Calculated properties

When antimony-doped R3m InGaZnO₄ with a dopant concentration of 3.1×10²¹ cm⁻³ (25% of the gallium sites) (gallium and zinc occupying different crystal layers, neutral dopant superlattice, r2SCAN cell parameters of the undoped host, SOC excluded) is calculated with LAK on r2SCAN geometries (remark: not checked against measurements), the theoretical mean energy of the Sb s level in the gap (above the valence band edge) is 1.67 eV, the theoretical bottom of the Sb s level in the gap (above the valence band edge) is 1.03 eV, the theoretical top of the Sb s level in the gap (above the valence band edge) is 1.93 eV, the filling of the Sb s level in the gap is 100 % and the share on Sb of the Sb s level in the gap is 32 %.